Computed values

r2SCAN gives NSc6Sn2 (Fm-3m) a shear modulus of 44 GPa and a Young's modulus of 113 GPa.

HSE06 + spin-orbit coupling predicts that the interface of InGaN (In fraction 0.125) with InGaN (In fraction 0.375) on In0.125Ga0.875N(10−10) has an electron barrier from the first layer into the second of -0.500 eV, a calculated first layer's gap of 2.70 eV and a calculated second layer's gap of 1.98 eV.

r²SCAN+rVV10 predicts that a β-Mo2N(001)/orthorhombic strontium stannate (010) stack (remark: this method failed a lab check: work of separation) has a work of separation of 2.87 J/m².

r²SCAN+rVV10 with HSE06 band edges predicts that F-43m ZnTe(110) on P-3m1 CaMg2N2(0001) has a valence offset (film less substrate) of -0.299 eV and a conduction offset (film less substrate) of -1.57 eV.

r²SCAN+rVV10 with HSE06 band edges predicts that the cubic iridium(111)/rock-salt lithium hydride (100) interface (remark: this method failed a lab check: a barrier's change between two metals on one substrate) has an electron barrier of 0.420 eV and a hole barrier of 3.54 eV.

r²SCAN+rVV10 with HSE06 band edges gives rock-salt magnesium oxide (100)/kesterite Cu2ZnGeTe4(100), lattice match 2 a valence offset (film less substrate) of -1.71 eV and a conduction offset (film less substrate) of 4.59 eV.

r²SCAN+rVV10 with HSE06 band edges gives the titanium diselenide/1L arsenene contact (remark: this method failed a lab check: a barrier's change between two contacts, against spectra) an electron barrier of 1.67 eV and a hole barrier of 0.432 eV.

r2SCAN predicts that B2Co4Fe5 (I41/amd) has a strain at the best simple match to GaAs(001) that keeps its symmetry of 1.2 %.

r²SCAN+rVV10 gives a cubic lithium chloride (100)/cubic beryllium sulfide (100) stack, lattice match 2 a work of separation of 0.638 J/m², a shortest distance across of 2.12 Å and an interface dipole of -1.44 eV.

r²SCAN+rVV10 with HSE06 band edges predicts that a bilayer with zirconium trisulfide on top of antimonene (remark: this method failed a lab check: barrier for holes) has a hole barrier from the lower sheet into the upper of 1.63 eV.

r²SCAN+rVV10 predicts that F-43m CuI(110) on P63/m Ba4Ta2O9(10-10) has a work of separation of 0.488 J/m², a shortest distance across of 1.89 Å and an interface dipole of 1.80 eV.

r²SCAN+rVV10 predicts that an anti-ThCr2Si2-type La2BiO2(103)/cubic rubidium telluride (110) stack (remark: this method failed a lab check: work of separation) has a work of separation of 0.468 J/m².